The (001) facet of monoclinic PtSbAs (P2<sub>1</sub>/c, #14) (12.5 Å thick film) was studied in r²SCAN, where its density of states within about 0.2 eV of the Fermi energy equals 0.230 states/eV per atom.
The (100) facet of tetragonal AgCu<sub>2</sub>Al<sub>4</sub> (I4mm, #107) (5.5 Å thick film) was studied in HSEsol (remark: doubtful: the cells may differ in a second way, such as a distortion that only some of them made, so their differences needn't come from the stated change), where its density of states within about 0.2 eV of the Fermi energy equals 0.263 states/eV per atom.
Within r2SCAN+rVV10, the (101) facet of tetragonal Sr<sub>8</sub>Ca (I4/mmm, #139) (10.6 Å thick film) is found to have a density of states within about 0.2 eV of the Fermi energy of 1.322 states/eV per atom.
The (10-11) surface of AlB2-type ScB2 (P6/mmm) (17.1 Å film) was studied in vdW-DF3-opt2, where its density of states within about 0.2 eV of the Fermi energy equals 0.323 states/eV per atom.
Mg4Pt5Al (P4/mmm) was studied in HSE06, where its density of states within about 0.2 eV of the Fermi energy equals 0.211 states/eV per atom.
Within SCAN+rVV10, a (101) film of NbPd (about 9 Å thick ({111} on the underlying cubic axes)) is found to have a density of states within about 0.2 eV of the Fermi energy of 0.917 states/eV per atom.
The (110) facet of cubic AuInSb (F-43m, #216) (11.8 Å thick film) was studied in r2SCAN+SOC, where its density of states within about 0.2 eV of the Fermi energy equals 0.475 states/eV per atom.
Within r2SCAN+SOC, the (10-11) surface of Ba4Zn2In (R-3m) (4.9 Å film) is found to have a density of states within about 0.2 eV of the Fermi energy of 1.230 states/eV per atom.
The (100) facet of tetragonal BaZnAl<sub>3</sub> (I-4m2, #119) (8.9 Å thick film) was studied in r2SCAN+SOC, where its density of states within about 0.2 eV of the Fermi energy equals 0.483 states/eV per atom.
Within HSE06, NbVCo2 (P4/mmm) is found to have a density of states within about 0.2 eV of the Fermi energy of 0.490 states/eV per atom, a spin polarization ratio near the Fermi energy of -1.35 % and a largest local spin magnetic moment μ<sub>spin</sub> of 1.766 μ_B.
Within PBEsol, the (100) facet of tetragonal SrNiAgGe (P4/nmm, #129) (4.0 Å thick film) is found to have a density of states within about 0.2 eV of the Fermi energy of 0.924 states/eV per atom.
Within HSE06, the (10-10) facet of hexagonal Ni<sub>5</sub>Si (P-62m, #189) (11.0 Å thick film) is found to have a density of states within about 0.2 eV of the Fermi energy of 0.634 states/eV per atom.
Within r2SCAN+SOC, the (100) facet of tetragonal CaHfIr (P4/nmm, #129) (11.2 Å thick film) is found to have a density of states within about 0.2 eV of the Fermi energy of 0.902 states/eV per atom.
Within HISS, the (100) facet of tetragonal Ti<sub>4</sub>NbGe<sub>3</sub> (I4/mcm, #140) (10.0 Å thick film) is found to have a density of states within about 0.2 eV of the Fermi energy of 0.615 states/eV per atom.
rhombohedral Co<sub>2</sub>Ni<sub>2</sub>Cu<sub>3</sub> (R-3m, #166) was studied in PBEsol, where its density of states within about 0.2 eV of the Fermi energy equals 0.895 states/eV per atom, its spin polarization ratio near the Fermi energy equals -63.11 %, its G<sub>H</sub> equals 85.34 GPa, its Young's modulus (Voigt–Reuss–Hill average) equals 224.5 GPa, its C11 equals 357.0 GPa and its C12 equals 150.0 GPa.
Within HSEsol, the (001) facet of orthorhombic BaIrAs<sub>2</sub> (Cmcm, #63) (9.0 Å thick film) is found to have a density of states within about 0.2 eV of the Fermi energy of 0.445 states/eV per atom.